Computed values

formula & system & functional & remark & result \\
\hline
bare W(110) surface & reaction Hf(OiPr)4 → C12H27HfO4* + H* (by C-H scission; Hf(OiPr)4 = tetraisopropoxohafnium) at a full inhibitor layer of bis(dimethylamino)dimethylsilane (bound by SiMe2(NMe2)2 → SiC4H12N* + C2H6N*; 1.3 per nm²), simulation cell cross-section 1.48 nm² & optB88-vdW//r2SCAN+rVV10 & not checked against measurements; the inhibitors move aside, over an unknown barrier & energy change of reaction from isolated reactants to adsorbed products -0.61 eV \\
hydrogen-passivated Si0.5Ge0.5(100)-(2×1) surface with a single H on every dimer atom & reaction Ge-H* + SiH2Cl2 → Ge-Cl* + SiH3Cl, simulation cell cross-section 1.22 nm² & r2SCAN+rVV10 & not checked against measurements; one random arrangement of the alloy & energy change of reaction from isolated reactants to adsorbed products -0.08 eV; reaction energy from the separated reactants to the separated products 0.18 eV; desorption energy of the gaseous by-product 0.25 eV \\
amorphous SiO2 with 4.1 OH per nm² & reaction [C4H12NSi]* + Ru(dmbd)(CO)3 → [C4H12NSi]Ru(dmbd)(CO)2* + CO (Ru(dmbd)(CO)3 = tricarbonyl(2,3-dimethylbutadiene)ruthenium) at a full inhibitor layer of bis(dimethylamino)dimethylsilane (bound by SiMe2(NMe2)2 + H* → SiC4H12N* + C2H7N; 2.1 per nm²), less one molecule per cell,, 1.45 nm² cell & optB88-vdW//r2SCAN+rVV10 & not checked against measurements; one patch of a glass that a learned potential made; the reference layer relaxed to a lower form; the slab has a lower form & energy change of reaction from isolated reactants to adsorbed products 0.57 eV; reaction energy from the separated reactants to the separated products 0.81 eV \\
reaction CH3CH2CH(a) → CH3CH2C(a) + H(a) on Al-terminated γ-TiAl(110) & - & optB88-vdW//rev-vdW-DF2 & not checked against measurements & reaction energy with each species adsorbed separately -0.41 eV \\
amorphous HfO2 with 6.7 OH per nm² & reaction O-[C4H12NSi]* + Hf(NMe2)4 → O-Hf(NMe2)3* + [C4H12NSi]NMe2 (Hf(NMe2)4 = tetrakis(dimethylamido)hafnium) at a full inhibitor layer of bis(dimethylamino)dimethylsilane (bound by SiMe2(NMe2)2 + H* → SiC4H12N* + C2H7N; 1.7 per nm²), less one molecule per cell,, 1.19 nm² cell & rev-vdW-DF2//r2SCAN+rVV10 & not checked against measurements; one patch of a glass that a learned potential made; other bonds change too; the separated products may be too high & reaction energy from the separated reactants to the separated products -0.20 eV \\
bare Mo(110) surface & reaction Mo(C6H6)2 → C12H11Mo* + H* (by C-H scission) at a full inhibitor layer of acetic acid (bound by AcOH → C2H3O* + O* + ½ H2; 3.9 per nm²), less one molecule per cell,, simulation cell cross-section 1.54 nm² & rev-vdW-DF2//r2SCAN+rVV10 & not checked against measurements; a spectator ligand has slipped on or left its metal; a structure isn't fully relaxed; the inhibitors move aside, over an unknown barrier & energy change of reaction from isolated reactants to adsorbed products -1.47 eV \\
reaction Hdmpd* → dmpd* + H* on Ru(10-15) & Hdmpd: 2,4-dimethyl-1,3-pentadiene, dmpd: 2,4-dimethylpentadienyl & r2SCAN+rVV10//rev-vdW-DF2 & not checked against measurements & reaction energy with each species adsorbed separately -0.75 eV \\
bare Cu(111) surface & reaction AlH3(NMe3) → AlH3* + NMe3* (AlH3(NMe3) = trihydrido(trimethylamine)aluminium), simulation cell cross-section 0.88 nm² & RPBE//r2SCAN+rVV10 & not checked against measurements & reaction energy to the adsorbed products relative to the separated reactants (annealed surface) 0.17 eV \\
the reaction SiHCl2* → SiHCl* + Cl* on Co/Si-terminated CoSi2(110) & - & r2SCAN+rVV10//rev-vdW-DF2 & not checked against measurements & reaction energy with each species adsorbed separately -0.05 eV \\
bare Pt(111) surface & reaction HfCl4 → HfCl3* + Cl* at a full inhibitor layer of acetylacetone (enol) (bound by Hacac → C5H7O2* + ½ H2; 2.4 per nm²), less one molecule per cell,, simulation cell cross-section 1.67 nm² & rev-vdW-DF2//r2SCAN+rVV10 & not checked against measurements & energy change of reaction from isolated reactants to adsorbed products -1.32 eV \\
reaction SiH2F2* → SiH2F* + F* on Ru/Si-terminated CsCl-type RuSi(110) & - & rev-vdW-DF2 & not checked against measurements & reaction energy with each species adsorbed separately 0.75 eV \\
carbon-doped oxide (SiCOH) with one CH3 for every three Si (amorphous Si30C10O55H30 model) & reaction Si-CH3 + H2O → Si-OH + CH4 of one molecule with one Si-CH3 bond, at one 1.83 Å bond picked as typical, with the attacked Si bonded to O at 1.61, O at 1.62, O at 1.64 and C at 1.83 Å, and the leaving C to 3 H and 1 Si at angles of 110°, 111° and 112° to the bond & rev-vdW-DF2 on r2SCAN+rVV10 geometries & the same calculation in r2SCAN+rVV10 missed its lab check on reaction energies; the glass is a bond-switching model & reaction energy ΔE (from the isolated molecule and bare glass, byproduct released as gas, negative if favorable) -1.04 eV \\
surface reaction SiCl2OH_ads → SiCl2_ads + OH_ads on Mo3Si(110), Si termination & - & optB88-vdW//rev-vdW-DF2 & not checked against measurements & reaction energy with each species adsorbed separately 0.40 eV \\
reaction cyclo[CH2CH2CH2CH2CH2CH]* → cyclo[CH2CH2CH2CH2CHCH]* + H* on Si-terminated hexagonal MoSi2(10-11) & - & RPBE//rev-vdW-DF2 & not checked against measurements & reaction energy with each species adsorbed separately -0.16 eV \\
the reaction CH3C(CH)NH2* → CH3C(C)NH2* + H* on Rh(111) & - & optB88-vdW//rev-vdW-DF2 & not checked against measurements & reaction energy with each species adsorbed separately -0.11 eV \\
the reaction TiNBr3* → TiBr3* + N* on N/Ti-terminated TiN(100) & - & optB88-vdW//rev-vdW-DF2 & this method puts whole depositions too far uphill & reaction energy with each species adsorbed separately 2.58 eV \\